Computed values

With GGA-PBEsol, we obtain for the (0 0 1) surface of SrCaInN (space group Cmcm) (4.9 Å thin film) a surface energy of 0.61 J/m2.

Calculations on a neutral Xe interstitial in Ba2LaCu5S6 (space group C2/m) (42-atom cell, from the pure elements) with DFT-LDA (remark: doubtful: it includes the strain energy of another functional's geometry) yield a defect formation energy of 4.39 eV.

With r²SCAN+rVV10+SOC, we obtain for the (100) surface of MgPb4Se5 (space group C2/m) (12.2 Å film) (remark: doubtful: it includes the strain energy of another functional's geometry) a surface energy of 0.47 J/m2.

Calculations on ordered Cs0.75Rb0.25Br (space group Cmmm) with GGA-PBEsol yield a theoretical widest gap near the Fermi level of 4.266 eV and a theoretical gap between filled and empty levels of 4.266 eV.

Calculations on the (0 0 1) surface of NiAu2 (space group C2/m) (20.1 Å thin film) with MACE-MPA-0 (machine-learned potential) yield a surface energy of 0.95 J/m2.

With HSE, we obtain for AgCuZn2 (space group I-4m2) a density of states within about 0.2 eV of the Fermi level of 0.203 states/eV per atom and a mean Fermi velocity of 13.85 10⁵ m/s.

With HSE12s, we obtain for TaMo (space group P4/nmm) a density of states within about 0.2 eV of the Fermi level of 0.628 states/eV per atom.

With WC, we obtain for the (1 1 1) surface of Se (selenium) (space group Pm-3m) (16.1 Å thin film) a surface energy of 0.54 J/m2. In the lab, Se (P3121) shows a mean surface energy of 0.291 J/m² (sessile drop).